At the r²SCAN level, Ca₃CdO₄ (space group Pm3̄m) shows a volume per atom of 13.6 Å3/atom.
At the r²SCAN level, Nb2O3 (space group C2/c) shows a magnetic moment per atom of 0.00 μ_B/atom.
According to r2SCAN+rVV10, Ag₂MgGeO₄ (space group Pc) has a density of 5.76 g/cm3, an energy above the convex hull of competing phases of 54 meV/atom and a cohesion energy of 4.46 eV per atom.
According to phonons alone in r2SCAN, at 300 K, HfNbC₂ (space group R3̄m) has an electron mean free path λ at 300 K (r2SCAN) of 5.2 nm.